Calculated properties

ωB97X-D3(BJ) predicts that the gas-phase ligand exchange In(CH3)3 + Si(CH3)3(N(CH3)2) → In(N(CH3)2)(CH3)2 + Si(CH3)4 has an activation entropy at 298 K and 1 bar (from separated reactants, singlet path) of -247.5 J/(mol K) and a zero-point contribution to the activation enthalpy (from separated reactants, singlet path) of 15.1 kJ/mol.

r2SCAN ΔSCF on r2SCAN+rVV10 geometries gives an O atom (in C5HF6O2; bonded to C, and to Hf of the surface) of reacted hexafluoroacetylacetone (enol) (split into C5HF6O2 (on Hf) and H (on O)) on hydroxyl-terminated monoclinic HfO$_2$ (-111) (terminal OH: 2.3 nm⁻², bridging OH: 2.3 nm⁻², H$_2$O: 2.3 nm⁻²) (surface coverage 0.76 nm⁻²) (remark: not checked against measurements; other products may be lower) a core-level O 1s binding-energy shift (relative to O bonded to C in gaseous Hhfac) of -1.91 eV, an initial-state part of the O 1s shift (relative to O bonded to C in gaseous Hhfac) of -0.63 eV and a final-state (screening) part of the O 1s shift (relative to O bonded to C in gaseous Hhfac) of -1.28 eV.

r²SCAN gives a B–C defect pair (B$_{\mathrm{Si}}$–C$_{\mathrm{Si}}$) in 4H-SiC (#186) (4H polytype, charge 0, C1 symmetry, local vibrational mode: the highest of 5 found about its light atoms, mostly of atoms other than the defect's C and B, in a phonon gap) (remark: its lab check passed, but had no case like this; further local modes may be missing) a harmonic wavenumber of 711 cm-1, a harmonic wavenumber (¹³C in place of ¹²C at the defect's C) of 710 cm-1 and a harmonic wavenumber (¹³C in place of ¹²C at a C 1.68 Å from the defect's C) of 703 cm-1.

PBE0-D3(BJ)/SMD//B3LYP-D4 gives the aqueous cleavage of the Si-N bond of Si(OH)3-NHSiH3 (a cluster model of silicon nitride) by OH⁻ (4 further explicit waters, etchant at 1 mol/L, associative path) (remark: this method missed its lab check; the change with temperature is unreliable; ωB97M-V's Si-N barriers are far below those from measured etch rates) a log10 of the Eyring rate per bond in s⁻¹ (80 °C, 1 mol/L of etchant) of 3.0.

rev-vdW-DF2 gives the band of the antisymmetric W-O stretch of O bonded to Mo and two W (one mode per cell) at the reacting site before the step MoO2Cl* → MoO2* + Cl* (earlier: MoO2Cl2 dissociates at its bond to Cl) on uncovered (110) face of tungsten (lateral cell size 1.1 nm²) (remark: other bonds also changed, which the equation doesn't show) a mean length of the stretching bonds of 2.164 Å.

rev-vdW-DF2 gives the reaction Ru(CH2CHCHCH2)(PhEt)* → Ru(CH2CHCHCH)(PhEt)* + H* on Ru(10-15) precovered with 5.9 NH per nm² (1.69 nm² cell, PhEt: ethylbenzene) (remark: this method missed its lab check on clean surfaces' barriers; the layer rearranges into a higher form than its reference, and a lower one may exist; the search may have missed a lower arrangement of the layer) an activation barrier from the adsorbed reactant of 0.74 eV and an energy of the transition state relative to the gas-phase reactant of -2.14 eV.

TASK on r2SCAN geometries predicts that O-substituted SiGe (F-43m, Si-site dopant fraction 6.25%, dopant concentration 1.5×10²¹ cm⁻³) (ordered alloy, periodic array of neutral dopants, at the undoped r2SCAN lattice, site symmetry mm2, no spin-orbit coupling) (remark: not checked against measurements; the host is distorted throughout the cell; another form is close in energy, and other methods may prefer it) has a shift of the valence band edge on doping (aligned at the host's cores) of -0.200 eV, a spectral weight kept by the valence band edge of 70 %, a share of the valence band edge on O of 3.0 %, a shift of the conduction band edge on doping (aligned at the host's cores) of 0.320 eV, a spectral weight kept by the conduction band edge of 78 % and a share of the conduction band edge on O of 2.6 %.

transition-state theory on rev-vdW-DF2//r2SCAN+rVV10 gives the reaction GeCl4(g) → GeCl3* + Cl* (dissociative adsorption) at the two atoms of one dimer (bare Ge and bare Ge) on otherwise Cl-covered Ge(001)-2×1 (2.56 nm² cell) (remark: r2SCAN+rVV10 missed its lab check on barriers) a log10 of the rate of crossing the barrier in s⁻¹ (from the gas at 1 Torr, per free site, 300 °C) of 1.1, a log10 of the rate of crossing the barrier in s⁻¹ (from the gas at 1 Torr, per free site, 400 °C) of 1.2, a log10 of the rate of crossing the barrier in s⁻¹ (from the gas at 1 Torr, per free site, 500 °C) of 1.2, a log10 of the rate constant of crossing the barrier in s⁻¹ (from the adsorbed state, 300 °C) of 7.5, a log10 of the rate constant of crossing the barrier in s⁻¹ (from the adsorbed state, 400 °C) of 8.2 and a log10 of the rate constant of crossing the barrier in s⁻¹ (from the adsorbed state, 500 °C) of 8.7.